Computed values

compound  system  functional  remark  result
As substituting for Si at the (011) twin boundary in C54 TiSi2  one solute atom per 1.13 nm², with a the shortest axis and c the longest  r²SCAN  not checked against measurements  Δ(2γ_int) per solute atom in the Rice-Wang model, solute in the as-cleaved position (negative = embrittling) -0.81 eV; change in ideal work of separation per area, solute remaining where cleavage leaves it -0.11 J/m2; segregation energy at the free surface without solute redistribution after cleavage, zero at a substitutional site in bulk TiSi2 (negative = segregates) -0.82 eV
transition state of the gas-phase protolysis MoO2Cl2 + (CH3)3CNH2 → MoO2((CH3)3CNH)Cl + HCl  singlet path  ωB97X-D3(BJ)  -  r(H–Cl) for the bond being formed 1.45 Å; Mayer bond order of the incipient H···Cl bond 0.68